Calculated properties

Calculations on trigonal Co1 O9 Ru2 Sr3 (space group P-3m1) with r2SCAN+U yield an electron effective mass of 4.40 m_e. With DFT (r2SCAN), we obtain for hexagonal B1 Dy5 Ge3 (space group P63/mcm) a resistivity times mean free path along worst axis of 46.5 ×10⁻¹⁶ Ω m². With hybrid DFT (HSE06), we obtain for rhombohedral F6 Mg1 W1 (space group R-3) a calculated band gap of 2.11 eV. Calculations on tetragonal La2 Pt2 Sc1 (space group P4/mbm) with DFT (r2SCAN) yield a mean Bader charge (La) of 1.35 e, a mean Bader charge (Sc) of 0.97 e and a mean Bader charge (Pt) of -1.84 e.